DFT results

Task: estimate the SCAN result for CSi in R3m (ε_biaxial = -1%, strain plane (111)).
Answer: calculated largest Eg near the Fermi energy 1.653 eV and calculated HOMO-LUMO gap 1.653 eV
Measurements on unstrained CSi (α, P63mc) find a band gap of 3.02 eV (indirect).

Task: estimate the PBEsol0 result for substitutional indium on the thallium site in antiperovskite CTlY3 in Pm-3m (substituted fraction x = 1/8).
Answer: calculated largest Eg near the Fermi energy 1.007 eV and calculated HOMO-LUMO gap 1.007 eV

Q: What does r2SCAN give for Ta substituting for Nb (site 2 of 2) in LaYNb2O8 in C2 (1 in 4)?
A: The calculated largest Eg near the Fermi energy is 4.090 eV and the calculated HOMO-LUMO gap is 4.090 eV.

Task: estimate the HSE06 result for AlInO3 in R3c.
Answer: calculated largest Eg near the Fermi energy 4.321 eV and calculated HOMO-LUMO gap 4.321 eV